Crystal  Symmetry  Case  Functional  Remark  Result
GaAl$_2$PAs$_2$  P3m1  uniaxial [0001] strain of +0.75%  PBEsol+D3  -  mean atomic volume 21.9 Å³/atom
InS  -  two-dimensional crystal, +2.4% in-plane biaxial strain  DFT-PBEsol  -  mean NN distance 2.536 Å; thickness between the outermost atoms 5.053 Å; shortest S–X distance (X in the first shell) 2.536 Å; longest S–neighbour distance in the first coordination sphere 2.536 Å
ScNbO$_4$  P$\bar{4}$m2  P = 12 GPa  DFT-PBE  doubtful  average electron effective mass 0.58 m₀
GePbCSn  P3m1  -  DFT-PBEsol  -  average DOS within approximately ±0.2 eV of the Fermi level 0.498 states/eV per atom; average Fermi velocity 6.663 10⁵ m/s
Hg2Sb2Te5  P-3m1  +2% biaxial strain in the (0001) plane  PBE+D3(BJ)  -  out-of-plane strain ε$_⊥$ for the (0001) orientation -2.688 %
TaW$_3$S$_8$  P$\bar{6}$m2  -  GFN1-xTB (tight binding)  without LO-TO splitting  ω$_{max}$(Γ) 448 1/cm
BaPbHf$_2$O$_6$  P4/mmm  (001) biaxial strain, ε = +0.8%  SevenNet-0 (machine-learned potential)  -  mean atomic volume 14.8 Å³/atom
C  Fd$\bar{3}$m  -  DFT (LDA)  -  relative energy E$_{rel}$ (reference: P63/mmc structure) -17.46 meV/atom
LaTiNSe$_2$  I2$_1$2$_1$2$_1$  -  DFT-PBEsol  doubtful  average DOS within approximately ±0.2 eV of the Fermi level 0.241 states/eV per atom
InAl5As6  P3m1  -  HSE06@PBE  -  computed band gap 1.75 eV
HfSSe  P3m1  -  SevenNet-l3i5+D3(BJ) (machine-learned potential)  -  shear modulus (VRH average) 25.20 GPa; Hill Young's modulus E$_H$ 63.43 GPa; elastic tensor component C$_{11}$ 118.1 GPa; elastic tensor component C$_{12}$ 34.03 GPa; elastic tensor component C$_{13}$ 17.53 GPa; elastic tensor component C$_{33}$ 53.97 GPa
Hf$_2$Zr$_2$NbN$_5$  I4/mmm  -  PET-OMat-S (machine-learned potential)  -  formation enthalpy -1.65 eV atom⁻¹
MnTe  P6$_3$/mmc  uniaxial [11$\bar{2}$0] strain of +2%  DFT-PBEsol  not the ground state; doubtful  average DOS within approximately ±0.2 eV of the Fermi level 1.014 states/eV per atom
Cs$_4$CdPb$_3$Br$_{12}$  Im$\bar{3}$m  under biaxial strain of +2.4% in the (001) plane, other dimensions fixed  PET-OMat-S+D3(BJ) (machine-learned potential)  -  E$_{strained}$ − E$_{unstrained}$ 7.457 meV/atom; mean biaxial stress (tension positive) 1.178 GPa
ordered In$_{0.5}$Ga$_{0.5}$Sb  P3m1  -  PET-MAD-S 1.6+D3(BJ) (machine-learned potential)  -  mean atomic volume 31.4 Å³/atom
tetrataenite (NiFe)  -  -  EAM (force field)  without LO-TO splitting  ω$_{max}$(Γ) 512 1/cm